dissociation of adsorbed SiF$_2$(CH$_3$)$_2$ into adsorbed SiF(CH$_3$)$_2$ and F on Ru(0001) by RPBE//rev-vdW-DF2 (remark: DFT didn't follow the whole path) => energy of the transition state relative to the gas-phase reactant 1.53 eV
O$_2$(ads) → 2 O(ads) on acac-covered Ir(111) (3.1 ligands nm⁻²), 1.61 nm² cell, acac: acetylacetonate by rev-vdW-DF2 (remark: this method missed its lab check on clean surfaces' barriers; the layer has a lower arrangement that the search missed; the barrier may be far too high, as the path may not begin at the reactant's lowest pose; counts from the reactant's rearranged layer; the top may be too high, as its layer is in a higher form than the reactant's; the search may have missed a lower arrangement of the layer; any barrier to entering the layer is left out) => energy of the transition state relative to the gas-phase reactant -1.08 eV
bond-breaking step MoOCl$_4$* → MoCl$_4$* + O* on chlorine-precovered molybdenum (110), 5.3 Cl nm⁻², in-plane cell area 1.12 nm² by RPBE//rev-vdW-DF2 (remark: the saddle has no imaginary mode on a rigid slab; the layer rearranges into a higher form than its reference, and a lower one may exist; the barrier may be too low, as DFT didn't follow the whole path) => energy of the transition state relative to the gas-phase reactant -1.40 eV, energy of the transition state less that on the clean surface, both relative to the gas 2.36 eV
splitting of chemisorbed CH$_3$CHCH$_2$ into adsorbed CH$_2$CHCH$_2$ and a hydrogen adatom on Si-terminated CoSi$_2$(111) by RPBE//rev-vdW-DF2 => energy of the transition state relative to the gas-phase reactant 0.81 eV
reaction Rh(cod)(Cp)* → Rh(cyclo[CH2CH2CHCHCH2CHCHCH])(Cp)* + H* on Rh(111) precovered with 5.1 O per nm², 1.57 nm² cell, cod: 1,5-cyclooctadiene by r²SCAN+rVV10//rev-vdW-DF2 (remark: the same calculation in rev-vdW-DF2 missed its lab check on clean surfaces' barriers; any barrier to entering the layer is left out; the slab's lower magnetic state isn't used) => energy of the transition state relative to the gas-phase reactant -1.04 eV
the reaction CH3CH2CH3* → CH3CHCH3* + H* on Mo/Si-terminated tetragonal MoSi2(110) by RPBE//rev-vdW-DF2 => energy of the transition state relative to the gas-phase reactant 1.41 eV
dissociation of adsorbed CH$_3$Cl into adsorbed CH$_3$ and Cl on Co(0001) by RPBE//rev-vdW-DF2 => energy of the transition state relative to the gas-phase reactant 0.68 eV
reaction Cu(dmap)2* → Cu(CH3N(CH3)CH2C(CH3)O)(dmap)* + H* on Al-terminated θ-CuAl2(001) precovered with 3.8 CH3 per nm², 1.83 nm² cell, dmap: 1-dimethylamino-2-propoxide by optB88-vdW//rev-vdW-DF2 (remark: the same calculation in rev-vdW-DF2 missed its lab check on clean surfaces' barriers; the barrier may be too high, as the path starts above the reactants' lowest state; the surface itself rearranges; the layer rearranges into a higher form than its reference, and a lower one may exist; the search may have missed a lower arrangement of the layer) => energy of the transition state relative to the gas-phase reactant -3.18 eV
the reaction SiH2F2* → SiHF2* + H* on Si-terminated C54-TiSi2(111) by RPBE//rev-vdW-DF2 (remark: the path may rise further; only an estimate, as no saddle converged) => energy of the transition state relative to the gas-phase reactant 0.22 eV
the reaction cyclo[C(CH2CH3)CH2CH2CH2CH]* → cyclo[C(CH2CH3)CH2CH2CHCH]* + H* on Al/Co-terminated CoAl(110) by RPBE//rev-vdW-DF2 => energy of the transition state relative to the gas-phase reactant 0.80 eV